Computed values

Within r2SCAN, KRbCd2Ir2Cl12 (space group C2) (-1% uniaxial strain along [100]) is found to have a maximum first-shell bond length around rubidium of 3.219 Å.
Within r2SCAN, monoclinic RbSc5Te8 (space group C2/m) (+1% strain applied along the [100] axis) is found to have a maximum first-shell bond length around rubidium of 4.213 Å and a mean transverse normal strain of -0.243 %.
orthorhombic RbAuSe (space group Cmcm) ((001)-plane biaxial strain: +2%) was studied in PBEsol, where its maximum first-shell bond length around rubidium equals 4.093 Å and its ε⊥ (normal to the (001) plane) equals -1.629 %.
orthorhombic ordered Cs0.5Rb1.5PBr5 (space group Pmm2) (at 1 gigapascals) was studied in HSE06, where its maximum first-shell bond length around rubidium equals 3.877 Å and its volumetric change equals -8.059 %.
monoclinic RbSc5Te4Se4 (space group Cm) ((001)-plane biaxial strain: +2.4%) was studied in r2SCAN, where its maximum first-shell bond length around rubidium equals 4.447 Å and its ε⊥ (normal to the (001) plane) equals -1.703 %.
orthorhombic RbScGaF7 (space group Amm2) (-1.2% strain applied along the [001] axis) was studied in HSE06, where its maximum first-shell bond length around rubidium equals 3.221 Å and its mean transverse normal strain equals 0.255 %.
Within HSE06, orthorhombic Cs3KRb2O6 (space group Imm2) ((001)-plane biaxial strain: +1.2%) is found to have a maximum first-shell bond length around rubidium of 3.146 Å and an ε⊥ (normal to the (001) plane) of -0.618 %.
Rb4CuAu3O8 (space group Cm) (at 2 GPa) was studied in HSE06, where its maximum first-shell bond length around rubidium equals 3.021 Å and its volumetric change equals -8.143 %.
Within r2SCAN, RbRuS2 (space group C2/c) (at 3 GPa) is found to have a maximum first-shell bond length around rubidium of 3.389 Å and a volumetric change of -9.751 %.
Within HSE06, orthorhombic ordered Rb0.5Na2.5As (space group Immm) is found to have a maximum first-shell bond length around rubidium of 3.836 Å.
RbKMoCl4Br2 (space group C2) (+1.2% uniaxial strain along [001]) was studied in r2SCAN, where its maximum first-shell bond length around rubidium equals 3.719 Å and its mean transverse normal strain equals -0.356 %.
monoclinic RbUO3Cl (space group P2_1/m) (+1% strain applied along the [100] axis) was studied in r2SCAN, where its maximum first-shell bond length around rubidium equals 3.666 Å and its mean transverse normal strain equals -0.268 %.
Within HSE06, monoclinic Rb2InGaAs2O (space group Cm) (at 3 gigapascals) is found to have a maximum first-shell bond length around rubidium of 3.005 Å and a volumetric change of -8.191 %.